DFT results

Compound & Space group & System & Method & Remark & Result \\
\hline
Al$_3$Sc & Pm-3m & stoichiometric crystal & r2SCAN + transition-state theory with r2SCAN vibrations & this method missed its lab check on diffusion in compounds; a lower path may exist & Arrhenius activation energy of the Al net-transport diffusion coefficient (not the tracer one) at 300 °C 2.32 eV; log10 D_Al (cm²/s) at 100 °C, net transport, not tracer -32.7; log10 D_Al (cm²/s) at 300 °C, net transport, not tracer -21.8; log10 D_Al (cm²/s) at 400 °C, net transport, not tracer -18.8; diffusion prefactor D$_0$ for net transport of aluminum, not tracer 0.03 cm²/s; diffusion activation volume of Al, net mass transport rather than tracer 1.08 atomic volumes \\
single In adatom on free-standing graphene with a divacancy whose reconstruction gives three five-membered and three seven-membered rings & - & - & RPBE on r2SCAN+rVV10 geometries & not checked against measurements & activation energy for penetration of the sheet from the site where it lands 7.57 eV \\
amorphous InGaZnO$_4$ with 6.9 OH groups/nm² & - & C atom (bonded to 3 H and C; one of 2 alike) of intact adsorbed iPrOH, coverage 0.86 per nm² & r2SCAN+rVV10 & one small patch, and a learned potential made the glass; the surface is metastable, as it has a lower form & C-H bond distance 1.09 Å; internuclear distance of the carbon-carbon bond 1.51 Å; height z (z = 0 at the top heavy atom of the adsorbate-free surface) 1.0 Å \\
the reaction Ni(Me-amd)* → Ni* + Me-amd* on Al/Ni-terminated NiAl(110) precovered with 4.3 CN per nm² & - & 0.94 nm² cell, Me-amd: N,N'-dimethylacetamidinate & r2SCAN+rVV10//rev-vdW-DF2 & this method puts whole depositions too far uphill; the surface itself rearranges; the layer rearranges into a higher form than its reference, and a lower one may exist; the search may have missed a lower arrangement of the layer & energy of reaction with all species adsorbed separately -0.61 eV \\
TiSi2 & Fddd & W migration by the vacancy mechanism, on Ti's site, paired with a vacancy of Ti, axes a < b < c & r²SCAN & not checked against measurements & E$_b$(solute–vacancy), with E$_b$ > 0 for attraction 0.12 eV \\
the reaction SiBrI3* → SiBrI2* + I* on Si-terminated TiSi(210) (axes b < c < a) & - & - & RPBE//rev-vdW-DF2 & it probably has a faster way to split; further bonds break past the saddle & transition-state energy referenced to the vapour-phase reactant -0.67 eV \\
CsCl-type LuCd & Pm-3m & r2SCAN structure & LAK & - & average carrier speed at the Fermi level 6.77 ×10⁵ m/s \\
gaseous Sn(nPr)Cl3 & - & - & PBE0-D3(BJ) & - & r(Sn-C) between the central atom and the ligand 2.136 Å; r(Sn-Cl) between the central atom and the ligand 2.319 Å; partial charge on the central Sn from IAO population analysis 1.25 e; atoms-in-molecules (AIM) charge of the central Sn atom 1.89 e \\
the reaction AlHF2* → AlF2* + H* on Al-terminated Al3Ti(110) & - & - & harmonic transition-state theory on r2SCAN+rVV10//rev-vdW-DF2 & the same calculation in rev-vdW-DF2 missed its lab check on barriers & log10 of the forward rate constant in s⁻¹ at 200 °C 9.9; log10 of the forward rate constant in s⁻¹ at 300 °C 10.5; log10 of the forward rate constant in s⁻¹ at 400 °C 11.0; 300 °C reverse rate constant per site at unit coverages, log10(k/s⁻¹) 10.8; log10 of the reaction probability per gas-surface collision at 300 °C 0.0 \\
gas-phase oxidative addition Ru(CH3)Cp(CO) + NH3 → RuH(CH3)(NH2)Cp(CO) & - & - & r2SCAN-D4//ωB97X-D3(BJ) & the same calculation in ωB97M-V missed its lab check on transition metals' reaction enthalpies; a species has a lower, rearranged form & enthalpy of reaction at 298 K -6.5 kJ/mol \\
gas-phase reaction SiF3Cl → SiF3 + Cl & - & - & PBE0-D3(BJ) & - & reaction enthalpy for bond cleavage at 298 K 478.7 kJ/mol; reaction entropy ΔS$_r$ (298 K, 1 bar) 141 J/(mol K) \\
transition state for gas-phase ligand exchange between CrO$_2$Cl$_2$ and AlH$_3$ to give CrH(O)$_2$Cl and AlH$_2$Cl & - & singlet path & ωB97X-D3(BJ) & - & r(Al–Cl) for the bond being formed 2.54 Å; Mayer bond order of the incipient Al···Cl bond 0.29 \\
H$_2$PO$_4$⁻-assisted Si–O hydrolysis step in the aqueous etching of SiO$_2$ (modeled by the Si(OH)$_3$-OSiH$_3$ cluster) & - & 3 further explicit waters, etchant at 1 mol/L, associative path & LC-ωPBE-D3(BJ)/SMD//B3LYP-D4 & this method missed its lab check & relative free energy of the product complex (PC) at 25 °C, with the sum of the isolated reactants set to zero 25.0 kJ/mol \\
hexagonal La2O3 & P-3m1 & Fe on La's site, in its lowest form at each charge & HSE & the supercell may bias an open shell's anisotropy; not checked against measurements & rate of change of the formation energy with equibiaxial tensile strain in (001), charge +1, Fermi level at the top of the valence band 142 meV/%; rate of change of the formation energy with uniaxial-stress tensile strain along [100], q = +1, Fermi energy at the valence band edge, lowest value over orientations -9 meV/%; formation energy change per unit tensile strain under [100] uniaxial stress, highest value over orientations, q = +1, E$_F$ at the valence band maximum 40 meV/% \\
H at an interstitial site in amorphous In-Ga-Zn oxide (In:Ga:Zn = 4:2:3 at. ratio) & - & 168-atom sample no. 1 & DD-PBE0 & a learned potential made the glass; the activation energy is too high, to judge by measurements; the highest saddle's energy is only estimated & long-range E$_m$ from the lowest-energy site in the +1 charge state 1.62 eV \\
gas-phase DEA pathway of Ti(NH$_2$)$_3$ with Ti(NH$_2$)$_2$⁻ as the ionic fragment and NH$_2$ as the neutral fragment & - & - & PBE0-D3(BJ)//ωB97X-D3(BJ) & not checked against measurements & 0 K thermochemical threshold energy 3.66 eV \\
diffusion of the O vacancy along the (01-12) twin boundary in corundum Al2O3 & - & charge 0 & DD-PBE0 & not checked against measurements; not relaxed in its magnetic state; a lower path may exist & energy barrier to migration along [2-1-10] 3.99 eV; lowest-direction migration energy relative to bulk -0.93 eV; migration barrier in the easiest direction minus the bulk's, plus the segregation energy -1.06 eV \\
Mn in fcc Cu (at the Σ3 (111)[1-10] coherent twin STGB) & - & substituting for Cu, 1.51 solute atoms per nm² & LDA + Landauer transport & the same calculation in r2SCAN missed its lab check on pure metals' clean boundaries; the solute hardly binds there; the solute's site lies off the boundary plane; what a magnetic solute adds depends strongly on the functional; may not be converged & spin-up resistance-area product 0.0917 fΩ m²; RA_↓ 0.391 fΩ m² \\
reaction Mo((CH3)3CN)2(N(CH3)2)2* + H* → Mo((CH3)3CN)2(N(CH3)2)* + HN(CH3)2* on Mo(321) & - & - & r2SCAN+rVV10//rev-vdW-DF2 & the same calculation in rev-vdW-DF2 missed its lab check; only an estimate, as no saddle converged & activation energy E$_a$ (reference: reactants adsorbed separately) 1.41 eV \\
the gas-phase reaction [La(OH)3]2 → 2 La(OH)3 & - & - & ωB97M(2)//PBE0-D3(BJ) & not checked against measurements & dissociation enthalpy at 298 K 225.5 kJ/mol \\
the reaction Ru(acac)2* → Ru(CH3C(O)CHC(CH2)O)(acac)* + H* on Ru(10-15) & - & acac: acetylacetonate & r2SCAN+rVV10//rev-vdW-DF2 & this method puts whole depositions too far uphill & energy of reaction with all species adsorbed separately -0.84 eV \\
(111) silicon with a SiO$_2$ overlayer & - & Si dangling bond (backed by three Si, a centre of the Pb family) near the interface, 0.8 Å into the Si from interface 2 & HSE & one site in one model; this method failed its lab check & +1/0 trap level above the silicon valence band edge 0.09 eV; trap depth below the Si conduction band, +1/0 transition 1.03 eV; defect level (+1/0) above E$_V$ of a-SiO$_2$ 3.74 eV; thermodynamic transition level (+1/0), energy below the conduction band minimum of amorphous SiO$_2$ 3.73 eV; 0/-1 trap level above the silicon valence band edge 0.96 eV; trap depth below the Si conduction band, 0/-1 transition 0.17 eV \\
electron-induced loss of a singly charged fluorine cation from gas-phase CF$_3$Cl leaving neutral CF$_2$Cl and 2 free electrons & - & - & r2SCAN-D4//ωB97X-D3(BJ) & - & 0 K thermochemical threshold energy 22.62 eV \\
methylated amorphous SiO2 (a model of SiOCH), with 2.8 Si-CH3 and 1.4 OH per nm² & - & reaction Mo(MeCp)(CO)2(NO) → Mo(MeCp)(CO)(NO)* + CO (Mo(MeCp)(CO)2(NO) = dicarbonyl(methylcyclopentadienyl)(nitrosyl)molybdenum), 1.45 nm² cell, gas at 10 Pa & transition-state theory on HSE06-D3(BJ)//r2SCAN+rVV10 & r2SCAN+rVV10 missed its lab check on sticking probabilities; from a constrained structure, not a true saddle; one patch of a glass that a learned potential made; the slab may have a lower form; with estimated vibrations & log10 of the surface reaction rate constant relative to the adsorbed state, k in s⁻¹, T = 250 °C -4.4 \\
O-site N dopant in amorphous InGaZnO (In/Ga/Zn = 5/1/6) & - & at an O site originally bonded to Zn at 1.90 Å, Zn at 1.93 Å, In at 2.09 Å & r²SCAN & a learned potential made the glass; not checked against measurements, and a related check on crystals missed; a single hole may be bound too weakly; one site in one model & charge-state transition level (+/0) under the CBM 0.71 eV; charge-state transition level (0/-) under the CBM 0.26 eV; charge-state transition level (+/0) referenced to the VBM 0.40 eV; charge-state transition level (0/-) referenced to the VBM 0.85 eV \\
1T-HfS2 & P-3m1 & interstitial P & r2SCAN+rVV10 & the guest may have taken a host atom's site & distance between P and its nearest neighbor S in the +3 charge state 2.15 Å \\
the third transition state in the aqueous cleavage of the Si-N bond of Si(NH2)3-N(CH3)SiH3 (a cluster model of SiCN) by HF with H3O⁺ & - & 3 further explicit waters, etchant at 1 mol/L, its parts already together, associative path; at this point: 2 H transfers & ωB97M-V/SMD//B3LYP-D4 & - & Wiberg bond index (WBI) for the Si-N bond to the departing group 0.67; q$_{IAO}$(central Si) 1.75 e; partial charge on the leaving nitrogen from intrinsic atomic orbital analysis -1.02 e \\
atomic O adsorbed on W(110), with half a layer of O in threefold hollows (2×1) & - & coverage 0.88 per nm² & rev-vdW-DF2 & not checked against measurements; a bond of the surface opens & adsorption energy E$_{ads}$ (negative = exothermic) -6.96 eV; adsorption energy with respect to 1/2 O$_2$(g) -3.87 eV \\
diamond cubic Si & - & interstitial B (B$_\text{i}$), charge 0, spin 1/2, about Cs symmetry, nucleus: Si with 4 Si at 2.35 to 2.36 Å, 5.61 Å from the atom with the most spin, mean of 2 alike & DD-PBE0 on HSE06 geometries & this charge is never the stable one; the isotropic part lacks core polarization & ²⁹Si isotropic hyperfine coupling constant -23.3 MHz; anisotropic HF interaction constant b for ²⁹Si (defined by A∥ = a + 2b) -2.20 MHz \\
amorphous In-Ga-Zn oxide (In:Ga:Zn = 3:1:1) & - & In atom (bonded to 6 O at 2.16 to 2.35 Å), defect-free, quenched sample 2 & r²SCAN & such values missed their lab check, which had only other elements; a learned potential made the glass; the sign means little, as η is near 1 & nuclear quadrupole interaction constant C_Q(¹¹⁵In) -175 MHz; EFG asymmetry parameter η 0.95 \\
reconstructed fluorinated monoclinic ZrO$_2$(-111) surface bearing F, after replacement of 1.5 O atoms per nm² with 2 F each & - & 1.33 nm² cell & r2SCAN+rVV10 & a rebuilt layer, which a real surface needn't reach & average Bader charge before modification on lifted surface Zr bonded to 2 added F 2.78 e; ⟨q$_{Bader}$⟩ after modification, lifted surface Zr bonded to 2 added F 2.87 e; mean length of the intact back bonds to F before the modification (lifted surface Zr bonded to 2 F of the added atoms) 2.151 Å; mean length of the intact back bonds to F after the modification (lifted surface Zr bonded to 2 F of the added atoms) 2.086 Å \\
hcp Ru(11-20) under a thin melt-quenched SiO2 layer deposited with about 4 extra O atoms per nm² & - & layer of 41 atoms per nm², mean of 2 samples, 80 Å² surface cell & r²SCAN & not checked against measurements; a learned potential made the layer & share of surface-reflected electrons that conserve k∥ 0.52; interband reflection fraction for electrons 0.52 \\